First-principles data

Crystal & Case & Theory & Remark & Three-dimensional diffusion barrier [eV] \\
\hline
zinc-blende AlAs & Sb interstitial migration, 1- charge state & HSE & In r2SCAN a form with the displaced host atom further from the guest, or the host further rearranged, lies up to 0.6 eV below the lowest compact form & 0.74 \\